| formula | case | functional | remark | result |
|---|---|---|---|---|
| MgZnO2 (Pmc21) with Zr on 12.5% of the Mg sites (2.6×10²¹ cm⁻³) | ordered alloy, periodic array of neutral dopants, at the undoped r2SCAN lattice, site symmetry m, no spin-orbit coupling | LAK on r²SCAN geometries | not checked against measurements; the host is distorted throughout the cell; another form is close in energy, and other methods may prefer it | calculated first moment of the lowest in-gap impurity band above the VBM 0.11 eV; calculated lower edge of the lowest in-gap impurity band relative to the VBM 0.03 eV; calculated top of the lowest impurity band in the gap above the valence band edge 0.17 eV; percent occupancy of the lowest impurity band in the forbidden gap 100 %; fraction on Zr of the lowest impurity band in the gap 0.0 %; weight on atoms neighboring Zr of the lowest impurity band in the band gap 3 % |
| GaN (P63mc) with As on 6.25% of the N sites (2.7×10²¹ cm⁻³) | periodic array of neutral dopants, at the undoped r2SCAN lattice, no spin-orbit coupling | LAK on r²SCAN geometries | not checked against measurements; the valence band edge is ill-defined | calculated first moment of the lowest in-gap impurity band above the VBM 0.19 eV; calculated lower edge of the lowest in-gap impurity band relative to the VBM -0.08 eV; calculated top of the lowest impurity band in the gap above the valence band edge 1.18 eV; percent occupancy of the lowest impurity band in the forbidden gap 100 %; fraction on As of the lowest impurity band in the gap 26 %; weight on atoms neighboring As of the lowest impurity band in the band gap 20 % |
| GaN:Bi (P63mc, [Bi] = 2.7×10²¹ cm⁻³, 6.25% of N sites) | periodically repeated neutral dopants, lattice constants fixed at the undoped r2SCAN values, no SOC | r2SCAN | not checked against measurements; the doped cell is a semimetal | calculated first moment of the lowest in-gap impurity band above the VBM 0.50 eV; calculated lower edge of the lowest in-gap impurity band relative to the VBM -0.11 eV; calculated top of the lowest impurity band in the gap above the valence band edge 0.85 eV; percent occupancy of the lowest impurity band in the forbidden gap 100 %; fraction on Bi of the lowest impurity band in the gap 33 %; weight on atoms neighboring Bi of the lowest impurity band in the band gap 27 % |